DFT results

| Crystal | Space group | Case | Functional | Remark | Result |
|---|---|---|---|---|---|
| Si₅Ge₃ | P4̄3m | indium replacing silicon (In_{Si}) (next to 4 Si), 20% In | rSCAN | doubtful | net μ_spin per cell 0.277 Bohr magnetons; maximum local spin moment 0.025 Bohr magnetons |
| CrO₃ | Ama2 | nitrogen replacing oxygen (N_{O}) (site 1 of 3), 4.17% N | PBE+D3(BJ) | - | net μ_spin per cell 1.002 Bohr magnetons |
| ScAlN2 | P4/mmm | neutral Sc vacancy, 32-atom cell | r2SCAN meta-GGA | doubtful: the moment doesn't fit the electron count, so bands are partly filled on this k-mesh | net μ_spin per cell 0.750 Bohr magnetons; maximum local spin moment 0.271 Bohr magnetons |
| MgZnO₂ | Pm | neutral magnesium vacancy (V_{Mg}) (site 3 of 3), 24-atom cell | r2SCAN meta-GGA | - | net μ_spin per cell 2 Bohr magnetons; maximum local spin moment 0.454 Bohr magnetons |